- loss of one Cl atom from adsorbed Al(CH₃)₂Cl to the Rh(211) surface, leaving Al(CH₃)₂* and Cl*: non-spin-polarized r2SCAN+rVV10//rev-vdW-DF2 (remark: the same calculation in rev-vdW-DF2 missed its lab check; these minima needn't be the lowest) intrinsic forward barrier from the minimum immediately before the transition state 0.056 eV, reverse barrier from the local minimum just after the transition state 0.153 eV
- the reaction Si3H8* → SiH3SiH2SiH2* + H* on CoSi2(111): non-spin-polarized r2SCAN+rVV10//rev-vdW-DF2 (remark: the same calculation in rev-vdW-DF2 missed its lab check; these minima needn't be the lowest) intrinsic forward barrier from the minimum immediately before the transition state 0.224 eV, reverse barrier from the local minimum just after the transition state 0.804 eV
- surface reaction Ta(CH₃O)₂(ads) → Ta(CH₃O)(ads) + CH₃O(ads) on Al₃Ta(110): non-spin-polarized r2SCAN+rVV10//rev-vdW-DF2 (remark: the same calculation in rev-vdW-DF2 missed its lab check; these minima needn't be the lowest) intrinsic forward barrier from the minimum immediately before the transition state 0.076 eV, reverse barrier from the local minimum just after the transition state 0.111 eV
- reaction cyclo[CH(SiH2)CHCHCHCH]* → (Cp)* + SiH2* on CoSi(100): non-spin-polarized r2SCAN+rVV10//rev-vdW-DF2 (remark: the same calculation in rev-vdW-DF2 missed its lab check; these minima needn't be the lowest) intrinsic forward barrier from the minimum immediately before the transition state 0.568 eV, reverse barrier from the local minimum just after the transition state 0.237 eV
- reaction SiHCl* → SiH* + Cl* on MnP-type RhSi(011): non-spin-polarized r2SCAN+rVV10//rev-vdW-DF2 in VASP (remark: the same calculation in rev-vdW-DF2 missed its lab check; these minima needn't be the lowest) intrinsic forward barrier from the minimum immediately before the transition state 0.346 eV, reverse barrier from the local minimum just after the transition state 0.483 eV
- decomposition of adsorbed CHCHO to adsorbed HCO and adsorbed CH on the Mo(110) surface: non-spin-polarized r2SCAN+rVV10//rev-vdW-DF2 (remark: the same calculation in rev-vdW-DF2 missed its lab check; these minima needn't be the lowest) intrinsic forward barrier from the minimum immediately before the transition state 0.457 eV, reverse barrier from the local minimum just after the transition state 1.092 eV
- reaction Me-amd* → CH3CNCH3* + CH3N* on RuAl(100), Me-amd: N,N'-dimethylacetamidinate: non-spin-polarized r2SCAN+rVV10//rev-vdW-DF2 in VASP (remark: the same calculation in rev-vdW-DF2 missed its lab check; these minima needn't be the lowest) intrinsic forward barrier from the minimum immediately before the transition state 0.182 eV, reverse barrier from the local minimum just after the transition state 0.532 eV
- cyclo[C(CHCH₂)CHCHCHCH]* + O* → cyclo[C(CHCH)CHCHCHCH]* + OH* on Ru(0001): non-spin-polarized r2SCAN+rVV10//rev-vdW-DF2 (remark: the same calculation in rev-vdW-DF2 missed its lab check; these minima needn't be the lowest) intrinsic forward barrier from the minimum immediately before the transition state 1.560 eV, reverse barrier from the local minimum just after the transition state 0.996 eV